hexagonal Sc6VBi2 (space group P-62m) by r2SCAN with spin–orbit coupling → MAE/V -0.18 MJ/m³, magnetocrystalline anisotropy energy -0.24 meV per magnetic atom
tetragonal YCoSi (space group P4/nmm) by r2SCAN with spin–orbit coupling → MAE/V 0.084 MJ/m³, magnetocrystalline anisotropy energy 0.028 meV per magnetic atom
tetragonal ZrCoRu2C (space group P4/mmm) by r2SCAN with spin–orbit coupling → MAE/V 0.18 MJ/m³, magnetocrystalline anisotropy energy 0.072 meV per magnetic atom, μ₀H_K 2.1 T, magnetic hardness parameter κ 2.25, BH_max limit 9 kJ/m³
Ti2CoGa3 (space group P63/mmc) by r2SCAN with spin–orbit coupling → MAE/V 0.14 MJ/m³, magnetocrystalline anisotropy energy 0.025 meV per magnetic atom, μ₀H_K 0.93 T, magnetic hardness parameter κ 1.12, BH_max limit 28 kJ/m³
Y2MnCo2 (space group Immm) by r2SCAN with spin–orbit coupling → MAE/V 0.48 MJ/m³, magnetocrystalline anisotropy energy 0.094 meV per magnetic atom
rhombohedral TlV(SO4)2 (space group R-3) by r2SCAN with spin–orbit coupling → MAE/V -0.11 MJ/m³, magnetocrystalline anisotropy energy -0.11 meV per magnetic atom
Ni5Cu (space group P-6m2) by r2SCAN with spin–orbit coupling → MAE/V -1.79 MJ/m³, magnetocrystalline anisotropy energy -0.14 meV per magnetic atom
MnNb3Se6 (space group P6322) by r2SCAN with spin–orbit coupling → MAE/V -0.35 MJ/m³, magnetocrystalline anisotropy energy -0.46 meV per magnetic atom
tetragonal MnNi6Ir (space group P4/mmm) by r2SCAN with spin–orbit coupling → MAE/V 7.89 MJ/m³, magnetocrystalline anisotropy energy 0.65 meV per magnetic atom, μ₀H_K 16 T, magnetic hardness parameter κ 2.53, BH_max limit 308 kJ/m³
monoclinic CaMnCl6 (space group C2) by r2SCAN with spin–orbit coupling → MAE/V 0.0012 MJ/m³, magnetocrystalline anisotropy energy 0.0015 meV per magnetic atom
trigonal SrRhRuO6 (space group P312) by r2SCAN with spin–orbit coupling → MAE/V -1.93 MJ/m³, magnetocrystalline anisotropy energy -0.74 meV per magnetic atom
orthorhombic Ti2VAl (space group Cmcm) by r2SCAN with spin–orbit coupling → MAE/V 0.025 MJ/m³, magnetocrystalline anisotropy energy 0.0098 meV per magnetic atom, μ₀H_K 0.18 T, magnetic hardness parameter κ 0.52, BH_max limit 23 kJ/m³
orthorhombic Zr2Cr3Ir (space group Cmcm) by r2SCAN with spin–orbit coupling → MAE/V 0.68 MJ/m³, magnetocrystalline anisotropy energy 0.14 meV per magnetic atom, μ₀H_K 7.5 T, magnetic hardness parameter κ 4.07, BH_max limit 10 kJ/m³
tetragonal VFe5Si4 (space group P4/mmm) by r2SCAN with spin–orbit coupling → MAE/V 0.027 MJ/m³, magnetocrystalline anisotropy energy 0.0088 meV per magnetic atom
VTe4 (space group P4/nbm) by r2SCAN with spin–orbit coupling → MAE/V 0.39 MJ/m³, magnetocrystalline anisotropy energy 0.35 meV per magnetic atom
orthorhombic TaFeNiRu (space group Pmmm) by r2SCAN with spin–orbit coupling → MAE/V 0.35 MJ/m³, magnetocrystalline anisotropy energy 0.12 meV per magnetic atom, μ₀H_K 1.5 T, magnetic hardness parameter κ 1.13, BH_max limit 68 kJ/m³